zinc-blende GaP (F-43m), +3% shear strain between [110] and [001]; PBEsol+D3(BJ); hole mass (harmonic mean over directions) 0.220 m_e; energy relative to the unstrained cell 3.707 meV/atom; shear stress 1.967 GPa; vs observed: unstrained GaP (cubic, F-43m): hole mass 0.6 m_e
CsRbFCl (P4mm); PBE; volume 35.7 Å³/atom